Formula & Symmetry & Case & Functional & Result \\
\hline
CoIrGa2 & Fm-3m & - & r²SCAN & heat of formation -0.34 eV/atom \\
Pd$_{8}$ZnAl$_{2}$ & C2/m & - & r²SCAN & real part of the dielectric function at 633 nm -7.7; ε″(633 nm) 17 \\
Ca10V6O25 & P-3 & - & r²SCAN & cell volume per atom 13.7 Å³ per atom \\
TlFe2SnCl8 & P1 & 119Sn Mössbauer spectrum & r2SCAN+rVV10 & Sn isomer shift δ (vs. CaSnO$_{3}$ or SnO$_{2}$) 3.87 mm/s; QS(Sn) 1.13 mm/s; EFG V$_{zz}$ (Sn) -13.0 ×10²¹ V/m²; EFG asymmetry (Sn) 0.56 \\